DFT results

As dangling bond (back-bonds to one As, one Ga and one In) near Al₂O₃ on In₀.₅Ga₀.₅As(001) with an As-terminated surface, 1.3 Å into the In0.5Ga0.5As from interface 1, the upper As-terminated (001) face of In0.5Ga0.5As against Al2O3, total charge 0, reaction: As-H → bare As + H on a nearby anion; r²SCAN (remark: one path at one site in one model; the products have a lower arrangement; only H's modes are counted; not checked against measurements); zero-point correction to the forward barrier (with hydrogen): -0.067 eV; zero-point correction to the forward barrier (with deuterium): -0.047 eV; zero-point correction to the reverse barrier (with hydrogen): -0.163 eV; zero-point correction to the reverse barrier (with deuterium): -0.115 eV; zero-point correction to the reaction energy (with hydrogen): 0.095 eV; zero-point correction to the reaction energy (with deuterium): 0.068 eV
a Si dangling bond (backed by two Si and one O) near the interface of Al2O3 on Si(001), 0.6 Å into the Si from interface 2, the lower (001) face of Si against Al2O3, total charge 0, reaction: Si-H + H2O → Si-OH + H2; r²SCAN (remark: one path at one site in one model; only H's modes are counted; not checked against measurements); zero-point correction to the forward barrier (with hydrogen): -0.132 eV; zero-point correction to the forward barrier (with deuterium): -0.094 eV; zero-point correction to the reverse barrier (with hydrogen): 0.006 eV; zero-point correction to the reverse barrier (with deuterium): 0.004 eV; zero-point correction to the reaction energy (with hydrogen): -0.138 eV; zero-point correction to the reaction energy (with deuterium): -0.098 eV